First-principles data

formula	symmetry	system	method	remark	result
triclinic Hf5N2	P-1, no. 2	-	r2SCAN+D3(BJ)-ATM+SOC	-	density of states within about 0.4 eV of the Fermi energy 0.525 states/eV per atom
Mg2RhAu4	I4/mmm	-	LDA	-	density of states within about 0.4 eV of the Fermi energy 0.377 states/eV per atom
monoclinic La2Zn2Al3	P2_1/m, no. 11	neutral Al vacancy (9-fold site), 28-atom supercell	PBEsol	-	density of states within about 0.4 eV of the Fermi energy 0.637 states/eV per atom
hexagonal SrZn3Ga2	P6/mmm, no. 191	neutral interstitial O atom, 36-atom supercell	PBEsol	-	density of states within about 0.4 eV of the Fermi energy 0.326 states/eV per atom
orthorhombic Pt6AuCu5	Immm, no. 71	-	r2SCAN+SOC	-	density of states within about 0.4 eV of the Fermi energy 0.928 states/eV per atom
trigonal HfTaNb	P3m1, no. 156	vanadium incorporated on the Nb sublattice, site fraction 1/9	r2SCAN+D3(BJ)-ATM+SOC	-	density of states within about 0.4 eV of the Fermi energy 1.220 states/eV per atom
hexagonal FeB4	P6_3/mmc, no. 194	Al incorporated on the B sublattice (7-fold site), site fraction 1/32	HSE06	-	density of states within about 0.4 eV of the Fermi energy 0.090 states/eV per atom; spin polarization near the Fermi level 10.49 %
tetragonal Nb3Au2	I4/mmm, no. 139	Ag incorporated on the Au sublattice, site fraction 1/10	r2SCAN-L	-	density of states within about 0.4 eV of the Fermi energy 0.661 states/eV per atom
tetragonal MgYAu2	P4/mmm, no. 123	-	HSE12	-	density of states within about 0.4 eV of the Fermi energy 0.363 states/eV per atom
tetragonal MoIrCo3Ni3	P-4m2, no. 115	-	r²SCAN	-	density of states within about 0.4 eV of the Fermi energy 1.015 states/eV per atom; spin polarization near the Fermi level -13.85 %; maximum local spin moment 1.635 μB
trigonal Zr2N	P-3m1, no. 164	-	HSE12s	-	density of states within about 0.4 eV of the Fermi energy 0.628 states/eV per atom
WPt2	Immm	Sb substituting for W, 1 in 9	r²SCAN	-	density of states within about 0.4 eV of the Fermi energy 0.487 states/eV per atom
PtAu2	I4/mmm	neutral Pt interstitial, 27-atom cell	r2SCAN+SOC	doubtful	density of states within about 0.4 eV of the Fermi energy 0.503 states/eV per atom
cubic SrLaCoH6	F-43m, no. 216	-	r²SCAN	-	density of states within about 0.4 eV of the Fermi energy 0.047 states/eV per atom; spin polarization near the Fermi level 0.15 %; maximum local spin moment 1.465 μB
monoclinic Hf5TiN5	C2/m, no. 12	neutral N vacancy (site 2 of 3), 33-atom supercell	r²SCAN	-	density of states within about 0.4 eV of the Fermi energy 0.389 states/eV per atom
hexagonal Zr2PtPdGa2	P-6m2, no. 187	neutral Pt-on-Zr antisite defect, 36-atom supercell	r²SCAN	-	density of states within about 0.4 eV of the Fermi energy 0.558 states/eV per atom